First-principles data

Compound; Space group; Method; Result
BaKO6Ti2; Pmm2; PBEsol; "unit-cell parameter a 3.933 angstrom; cell length b 7.903 angstrom; c-axis length 3.973 angstrom; density 4.951 g cm⁻³; average distance from each atom to its closest neighbor 2.091 angstrom"
BiCa2Cl; R-3m; MS0; ΔHf -1.40 eV/atom
Ti2Mo2S5Se3; P3m1; BEEF-vdW; near-Fermi-level density of states (DOS, window half-width ≈ 0.4 eV) 0.283 states/eV per atom
MgBiS2Br; C2/m; PBEsol; V/N 23.2 Å³/atom